Q: What does PET-OMAD-S (machine-learned potential) give for neutral antisite Sn on the S sublattice (site 4 of 7) in monoclinic ordered SnS₁.₇₅Te₀.₂₅ in Pm, #6 (24-atom supercell, elemental reference states) (remark: doubtful: it includes the strain energy of another functional's geometry)?
A: The formation energy is 1.04 eV.